Simulation summary

Nb5Mo (P4/mmm) by DFT (LDA) => density of states within about 0.2 eV of the Fermi energy 1.205 states/eV per atom
Sr3Mg3In2Ga (P-62m) by DFT (LDA) (remark: doubtful) => density of states within about 0.2 eV of the Fermi energy 0.626 states/eV per atom
ZrGe (Pnma), under 4 GPa pressure by optB86b-vdW => density of states within about 0.2 eV of the Fermi energy 0.236 states/eV per atom
CoRu3WSi5 (P4mm), -2.4% biaxial strain parallel to (001) by DFT (LDA) => density of states within about 0.2 eV of the Fermi energy 0.473 states/eV per atom
Mn3NbTi2 (P4/mmm), uniaxially strained by -2.25% along [001], zero transverse strain by DFT (PBEsol) => density of states within about 0.2 eV of the Fermi energy 0.858 states/eV per atom, strain energy per atom 8.421 meV atom⁻¹, uniaxial stress σ (positive in tension) -9.150 GPa
La2Au4Zn2AlGa (C222), +1.8% shear strain between [100] and [010] by GAM (remark: doubtful: the k-mesh, or the interpolation on it, may be too coarse) => density of states within about 0.2 eV of the Fermi energy 0.718 states/eV per atom
Al3Pt2 (P-3m1), uniaxial [0001] strain of +1.2% by rMS-RPBEl => density of states within about 0.2 eV of the Fermi energy 0.171 states/eV per atom, strain energy per atom 1.835 meV atom⁻¹, uniaxial stress σ (positive in tension) 3.050 GPa
Sn2NiCuAg4 (Pm), uniaxial [100] strain of -0.5% by BLYP (remark: doubtful: it relaxed to a cell whose proportions differ from the given one's by over 8%) => density of states within about 0.2 eV of the Fermi energy 0.394 states/eV per atom, strain energy per atom 0.030 meV atom⁻¹, uniaxial stress σ (positive in tension) -0.114 GPa
Fe2CoSe4 (C2/m) by vdW-DF2 => density of states within about 0.2 eV of the Fermi energy 0.866 states/eV per atom, spin polarisation in the vicinity of the Fermi level -33.42 %, maximum spin magnetic moment on a single atom 1.992 μ_B
Pd6TiY (Pmm2), keeping the YTiAu6 lattice by r2SCAN+SOC => density of states within about 0.2 eV of the Fermi energy 0.526 states/eV per atom
Al3Ag2 (I4/mmm), keeping the Cu2Al3 lattice by DFT (r2SCAN) => density of states within about 0.2 eV of the Fermi energy 0.348 states/eV per atom
CrC2 (P6/mmm), on the lattice of CrB2 by DFT (PBEsol) => density of states within about 0.2 eV of the Fermi energy 0.635 states/eV per atom, mean magnitude of the group velocity on the Fermi surface 4.392 10⁵ m/s, spin polarisation in the vicinity of the Fermi level 31.43 %, maximum spin magnetic moment on a single atom 2.042 μ_B, magneto-crystalline anisotropy energy per atom (positive values indicate an easy axis) -0.008 meV atom⁻¹, uniaxial magnetocrystalline anisotropy constant Ku (positive for easy axis) -0.173 MJ/m³
Fe6CN2 (P-31m), at 5 GPa by hybrid DFT (HSE06) (remark: doubtful: the run may have ended in a false, metastable or unconverged electronic or spin state) => density of states within about 0.2 eV of the Fermi energy 0.325 states/eV per atom, spin polarisation in the vicinity of the Fermi level -34.49 %, maximum spin magnetic moment on a single atom 2.627 μ_B
W2RuNi (P4/mmm) by r2SCAN-L => density of states within about 0.2 eV of the Fermi energy 0.558 states/eV per atom, mean magnitude of the group velocity on the Fermi surface 4.851 10⁵ m/s
Ni2Ir2Ru3 (R-3m), +2% biaxial strain parallel to (10-10) by DFT (PBEsol) => density of states within about 0.2 eV of the Fermi energy 1.328 states/eV per atom, strain energy per atom 19.29 meV atom⁻¹, direction-averaged in-plane stress σip (positive for tension) 11.42 GPa
Pd2S (P63/mmc) by DFT (PBEsol) => density of states within about 0.2 eV of the Fermi energy 0.628 states/eV per atom
PdTa7 (Pm-3) by DFT (LDA) => density of states within about 0.2 eV of the Fermi energy 1.176 states/eV per atom
MoZr2Mg (P4/mmm) by AM05 => density of states within about 0.2 eV of the Fermi energy 0.974 states/eV per atom, mean magnitude of the group velocity on the Fermi surface 3.170 10⁵ m/s
SnAl2SrO6 (P4/mmm) by DFT (PBEsol) => density of states within about 0.2 eV of the Fermi energy 0.261 states/eV per atom
InGa2ZnBa (I-4m2) by hybrid DFT (HSE06) => density of states within about 0.2 eV of the Fermi energy 0.255 states/eV per atom
FeZrPb (Ima2) by DFT (PBEsol) => density of states within about 0.2 eV of the Fermi energy 0.789 states/eV per atom
Al3Cr (I4/mmm), uniaxially strained by +2% along [001], zero transverse strain by DFT (LDA) (remark: not the ground state) => density of states within about 0.2 eV of the Fermi energy 0.575 states/eV per atom, spin polarisation in the vicinity of the Fermi level 26.07 %, maximum spin magnetic moment on a single atom 1.819 μ_B, magneto-crystalline anisotropy energy per atom (positive values indicate an easy axis) 0.012 meV atom⁻¹, uniaxial magnetocrystalline anisotropy constant Ku (positive for easy axis) 0.141 MJ/m³, orbital magnetic moment μL of the most magnetic species 0.003 μ_B
Ag4FeLu5 (P4/mmm), keeping the Sc5FeAg4 lattice by DFT (PBEsol) => density of states within about 0.2 eV of the Fermi energy 0.609 states/eV per atom
AlWO4 (Cmmm), uniaxial [010] strain of -1.5% by hybrid DFT (HSE06) => density of states within about 0.2 eV of the Fermi energy 0.057 states/eV per atom, strain energy per atom 2.796 meV atom⁻¹, uniaxial stress σ (positive in tension) -6.106 GPa
Mo4Ta2C3 (C2/m) by DFT (r2SCAN) => density of states within about 0.2 eV of the Fermi energy 0.425 states/eV per atom
Ti2Sc4N (I4/mmm) by DFT (r2SCAN) => density of states within about 0.2 eV of the Fermi energy 0.740 states/eV per atom, spin polarisation in the vicinity of the Fermi level -44.13 %, maximum spin magnetic moment on a single atom 1.517 μ_B
CoNi3Cu3 (I4mm) by N12 => density of states within about 0.2 eV of the Fermi energy 1.120 states/eV per atom, spin polarisation in the vicinity of the Fermi level -66.59 %, maximum spin magnetic moment on a single atom 1.507 μ_B
In3Pd4La2Si (P-4m2) by HISS (remark: doubtful) => density of states within about 0.2 eV of the Fermi energy 0.458 states/eV per atom
Mn2B (I4/mcm), under 4 GPa pressure by DFT (r2SCAN) => density of states within about 0.2 eV of the Fermi energy 0.772 states/eV per atom
Al2Fe3Ti (P4/mmm), (001) biaxial strain, ε∥ = -3.6%, ε⊥ = 0 by MN15-L => density of states within about 0.2 eV of the Fermi energy 0.595 states/eV per atom, spin polarisation in the vicinity of the Fermi level -43.54 %, maximum spin magnetic moment on a single atom 2.243 μ_B
ScBa2O4 (I4/mmm) by BLYP => density of states within about 0.2 eV of the Fermi energy 1.186 states/eV per atom
BiHfBa2O6 (P-1), (010) biaxial strain, ε∥ = -2.4%, ε⊥ = 0 by DFT (r2SCAN) => density of states within about 0.2 eV of the Fermi energy 0.232 states/eV per atom, strain energy per atom 19.52 meV atom⁻¹, direction-averaged in-plane stress σip (positive for tension) -8.416 GPa